According to DFT (PBE), orthorhombic C₃MoSi₂ (space group Imm2) (-0.75% uniaxial strain along [100]) has a longest distance from Si to its first shell of neighbours of 1.904 Å and a mean transverse strain of 0.150 %.
At the r²SCAN+D3(BJ) level, wurtzite cadmium telluride (space group P6₃mc) shows a bulk modulus of 42 GPa. When CdTe (zincblende, F-43m) is measured, the bulk modulus is 42 GPa.
According to DFT (PBE), trigonal ordered Ge₀.₂Si₀.₈C (space group P3m1) has a calculated band gap of 1.6 eV.
At the PBE+U level, triclinic F₆FeLi₂Ni (space group P-1) shows a largest spin moment on one atom of 3.770 μB.